Simulation summary

HSE06@PBE predicts that MgCdSSe (Pmm2) has a calculated Eg (direct) of 2.406 eV.